Calculated properties

Formula & Symmetry & Theory & Cell volume per atom [Å3/atom] \\
\hline
calcium monophosphide & P6$_{3}$/mmc, hexagonal & r²SCAN & 24.1 \\
BiSr$_{2}$Ba$_{2}$SbTe & Pmc2$_{1}$, orthorhombic & r2SCAN+rVV10 & 43.1 \\
SnGaSb & P6$_{3}$/mmc, hexagonal & r2SCAN+rVV10 & 30.9 \\
CuPdMg & Amm2, orthorhombic & r²SCAN & 14.3 \\
Ga$_{3}$Ir$_{2}$Fe$_{6}$V & Imm2, orthorhombic & r2SCAN+rVV10 & 12.6 \\
Ta7B2 & P2/m & r²SCAN & 15.3 \\
BaIrO5 & P-1 & r2SCAN+rVV10 & 13.5 \\
IrPtBr$_{7}$ & P-1, triclinic & r2SCAN+rVV10 & 26.6 \\
HfNa$_{2}$S$_{3}$ & C2/m, monoclinic & r²SCAN & 20.7 \\
Fe$_{2}$Ni$_{2}$BaN$_{4}$ & Pm, monoclinic & r²SCAN & 13.8 \\
AuSbO & P-1, triclinic & r2SCAN+rVV10 & 19.1 \\
RhSiSe$_{3}$Cl & C2/m, monoclinic & r2SCAN+rVV10 & 24.1 \\
TcLaNa$_{13}$KSi$_{4}$O$_{20}$ & P1, triclinic & r²SCAN & 13.6 \\
Cu5ScO4 & Immm & r²SCAN & 12.0 \\
IrMgBa$_{4}$Li$_{2}$O$_{6}$F$_{6}$ & I4/mmm, tetragonal & r2SCAN+rVV10 & 12.9 \\
Ru$_{2}$Co & R-3m, rhombohedral & r²SCAN & 12.8 \\